Simulation summary

With rev-vdW-DF2//r2SCAN+rVV10, we obtain for (cyclopentadienyl)tris(dimethylamido)hafnium adsorbed on a full inhibitor layer of 1-hexyne (bound by BuCCH → C6H9* + ½ H2; 6.3 per nm²), less one molecule per cell, on clean (0001) facet of Ru (1.57 nm² cell) (remark: not checked against measurements) a molecular adsorption energy (negative if bound) of -0.52 eV.
With r2SCAN+rVV10, we obtain for the etch step *NH2 + *NH → *N + NH3(g) (NH3 forming from NH2 and a neighbouring NH; once the site has reacted with 3 HF) on clean AlN(10-10) slab (0.93 nm² cell) (remark: not checked against measurements; other bonds change too; the initial surface may have a lower form) a reaction energy (to the separated products, at the best site found) of 2.71 eV.
Calculations on gaseous TeCl2 (name: tellurium dichloride) with binary-encounter-Bethe (BEB) theory on Hartree-Fock orbitals with an ωB97M-V threshold (remark: not checked against measurements) yield an electron-impact ionization rate coefficient (Maxwellian electrons, kT = 2 eV) of 4.4e-16 m³/s, an electron-impact ionization rate coefficient (Maxwellian electrons, kT = 3 eV) of 3.1e-15 m³/s, an electron-impact ionization rate coefficient (Maxwellian electrons, kT = 5 eV) of 1.8e-14 m³/s and an electron-impact ionization rate coefficient (Maxwellian electrons, kT = 10 eV) of 8.6e-14 m³/s.
With optB88-vdW//rev-vdW-DF2, we obtain for SiOCH(CH2N(CH3)2)(CH3) adsorbed on Ni/Si-terminated NiSi(010) (axes b < a < c) (remark: the same calculation in rev-vdW-DF2 missed its lab check) a formation energy (against CH4(g), NH3(g), H2O(g), SiH4(g) and H2(g)) of 2.10 eV.
Calculations on gaseous Ti(OiPr) (name: isopropoxotitanium) with ωB97M-V//ωB97X-D3(BJ) yield a Ti 4s share of the extra electron's orbital in the relaxed anion of 78 %, a share of the extra electron's orbital in the relaxed anion that lies outside the free atoms' occupied shells of 17 % and a root-mean-square radius of the extra electron's orbital in the relaxed anion of 2.7 Å.
With r2SCAN+rVV10, we obtain for atomic H adsorbed on Si(111), with one H on each top Si atom (coverage 0.87 per nm²) (remark: at best metastable, as a reacted form is lower in r2SCAN+rVV10; a bond of the surface opens) a vacuum level shift on adsorption of 0.04 eV and a magnitude of the adsorbate's Hirshfeld spin moment of 0.04 μB.
With PBEsol on rescaled r2SCAN geometries, we obtain for a freestanding 0.76 nm (10-10) film of hexagonal tantalum nitride (TaN) (P-6m2) (6 atomic layers, unlike faces with the top one Ta-terminated) (remark: this method missed its lab check on elements' work functions) a work function (mean of the top and bottom faces) of 5.35 eV.
Calculations on an In atom (neighbours O at 2.06, 2.14, 2.16, 2.21 and 2.26 Å; nearest metal Zn at 3.03 Å; 2.11 Å from the defect) at an O vacancy (charge +1; the missing O was bonded to 1 In, 1 Ga and 2 Zn; nearest metals Zn at 1.8 Å, Zn at 2.1 Å, In at 2.1 Å, Ga at 2.4 Å and Zn at 3.5 Å) in amorphous In-Ga-Zn oxide (In:Ga:Zn = 1:1:2) with DFT (r2SCAN) (remark: a learned potential made the glass; it may ionize in a larger cell; this form is never the stable one in HSE06) yield a net s spin on the atom (in its PAW sphere) of 0.008 electrons, a net p spin on the atom (in its PAW sphere) of 0.005 electrons and a net d spin on the atom (in its PAW sphere) of 0.001 electrons.
Calculations on the reaction Si-O + NH3 → Si-NH2 + H-O of one molecule with one Si-O bond in H-free amorphous silicon oxycarbide with 9 at.% C (Si42C10O64 model) (lowest found in a search over such bonds) with rev-vdW-DF2 on r2SCAN+rVV10 geometries (remark: barely checked against measurements; the glass is a bond-switching model; probably about 0.2 eV too low, to judge by coupled cluster on molecules) yield a transition-state energy (relative to the free gas and the empty glass) of -0.25 eV.
Calculations on gaseous MnCl3 (name: manganese trichloride) with B2GP-PLYP-D3(BJ)//ωB97X-D3(BJ) (remark: not checked against measurements) yield an adiabatic ionization energy (the cation is rearranged) of 10.29 eV, a vertical electron affinity of 3.99 eV and an adiabatic electron affinity of 4.78 eV.
With PBEsol + Landauer transport, we obtain for the fcc-Rh(111)/bcc-Mo(110) (7 ML)/fcc-Rh(111) junction (listed from the bottom up, matched at 6:5:6 surface cells, strained by up to 3%, each crystal's close-packed rows turned from the last one's by 19° then 19°, the two leads twinned) (remark: the same calculation in r2SCAN missed its lab check on sharp joins of pure metals; an idealized interface) a specific resistance of 1.85 fΩ m², a mean electron reflection probability of 80.4 % and a Landauer conductance per area of 0.4358 ×10¹⁵ S/m².
With transition-state theory on HSE06-D3(BJ)//r2SCAN+rVV10, we obtain for the reaction O-H* + IiPr → O* and (IiPr·H)* (IiPr = 1,3-diisopropylimidazol-2-ylidene) on methylated amorphous SiO2 with 2.8 Si-CH3/nm² and 1.4 OH/nm² (model of SiOCH) (1.45 nm² cell, gas at 10 Pa) (remark: r2SCAN+rVV10 missed its lab check on sticking probabilities; no saddle was found; one patch of a glass that a learned potential made; the product can fall back, so it assumes a further step that takes 1 s; the slab may have a lower form) a log10 of the net rate per site in s⁻¹, ignoring competing reactions (150 °C) of 3.1, a log10 of the net rate per site in s⁻¹, ignoring competing reactions (250 °C) of -0.3, a log10 of the net rate per site in s⁻¹, ignoring competing reactions (350 °C) of -2.7 and a log10 of the net rate per site in s⁻¹, ignoring competing reactions (450 °C) of -4.4.
With DFT (r2SCAN), we obtain for cubic intermetallic NiAl (Pm-3m) (in tension along [111], other stresses relaxed) a distance between the Ni-Al neighbours that the load stretches most (at 0% tensile strain) of 2.477 Å, a distance between the Ni-Al neighbours that the load stretches most (at 1% tensile strain) of 2.502 Å, a distance between the Ni-Al neighbours that the load stretches most (at 2.5% tensile strain) of 2.539 Å, a distance between the Ni-Al neighbours that the load stretches most (at 5% tensile strain) of 2.601 Å, a distance between the Ni-Al neighbours that the load stretches most (at 7.5% tensile strain) of 2.663 Å and a distance between the Ni-Al neighbours that the load stretches most (at 10% tensile strain) of 2.725 Å.
With r2SCAN+rVV10, we obtain for the reaction H* + H* → H2(g) (recombinative desorption) at neighbouring atoms of two dimers in one row (Si-H and Si-H) on otherwise clean Si(001)-2×1, with one Ge atom in the nearest like top site that isn't bonded to the site (2.36 nm² cell) (remark: a bare dimer is flat rather than buckled in some state) a zero-point correction to the activation barrier of -0.10 eV and a zero-point correction to the reaction energy (to the separated products) of -0.16 eV.
With ωB97X-D3(BJ), we obtain for gaseous PdS (name: palladium monosulfide) a Hirshfeld charge on the Pd atom of 0.26 e, a Hirshfeld charge on the S atom of -0.26 e, a Hirshfeld spin population on the Pd atom of 0.67 and a Hirshfeld spin population on the S atom of 1.33.
Calculations on an N atom (in F4H3MoN2; bonded to 2 H and N; donating an H bond to F) of the adsorbed product of the step N-MoF5* + N2H4 → N-MoF4(NHNH2)* + HF (earlier: MoF6 binds at N-H and loses F as HF) on NH2- and NH-covered beta-phase Si3N4(0001) (6.0 and 6.0 per nm², respectively) (coverage 0.67 per nm²) with r2SCAN+rVV10 (remark: the product may have lower forms) yield a shortest bond length N-H of 1.01 Å, a longest bond length N-H of 1.02 Å, a bond length N-N of 1.38 Å, a hydrogen-bond length from H to its acceptor (donated to F) of 1.94 Å and a height above the adsorbate-free surface's top heavy atom of 4.0 Å.